Calculated properties

Within rev-vdW-DF2, the band of the bend of OH bonded to Hf and Si (one mode per cell) at the reacting site after the step Si-O-H* + HfCl4 → Si-O-HfCl3* + HCl (earlier: SiCl4 binds at O-H and loses Cl as HCl, then H2O replaces the grafted group's Cl with OH, releasing HCl (three times)) on OH-terminated α-cristobalite SiO₂(101) with 4.9 single Si-OH groups per nm² (slab model with a cell area of 1.6 nm²) (remark: such values missed their lab check in r2SCAN+rVV10; the product may have lower forms) is found to have a harmonic wavenumber of 1066 cm-1.

Within r2SCAN+rVV10, a gain peak (mostly the rock of CH3 bonded to N; the highest in wavenumber of 4 such) in the infrared difference spectrum (after less before, reacting groups only, field normal to the surface, 20 cm-1 line width) of the step SiMe2(NMe2)2 → SiMe2(NMe2)* + NMe2* on clean α-Al₂O₃(0001) surface (slab model with a cell area of 1.4 nm²) (remark: such values missed their lab check in r2SCAN+rVV10; other bonds also changed, which the equation doesn't show; the product may have lower forms) is found to have a harmonic wavenumber of 1283 cm-1.